PET-OMat-S (machine-learned potential) gives Ru2PtPd2Ni3 [Pmm2] a compression modulus of 206 GPa. EAM (force field) predicts that L12 Ni3Fe [Pm-3m] has a compression modulus of 159 GPa. PBEsol predicts that In$_{4}$AsSb$_{3}$ [P-43m] has a compression modulus of 45 GPa. PBEsol predicts that rock-salt ZrN [Fm-3m] has a compression modulus of 270 GPa. Experimentally, ZrN (Fm-3m) has a bulk modulus of 249 GPa (cubic rocksalt). LDA predicts that Si$_{7}$Ge [P-43m] has a compression modulus of 90 GPa. CHGNet 0.3.0 (machine-learned potential) gives MgBe2P2 [P-3m1] a compression modulus of 16 GPa. SevenNet-l3i5 (machine-learned potential) predicts that YCu₂Er [Fm3̄m] (with the lattice vectors of YCu₂In) has a compression modulus of 117 GPa. SevenNet-0+D3(BJ) (machine-learned potential) gives GaInSc$_{2}$O$_{6}$ [P-6m2] a compression modulus of 167 GPa. PBE gives InYCa$_{2}$Te$_{5}$ [P2$_{1}$] a compression modulus of 31 GPa. MACE-MPA-0 (machine-learned potential) gives Co$_{3}$Rh [Cmmm] a compression modulus of 208 GPa. PBEsol gives Ti$_{2}$SrBaO$_{6}$ [Fm-3m] a compression modulus of 183 GPa. r²SCAN gives Sn$_{7}$Ge [P-43m] a compression modulus of 46 GPa.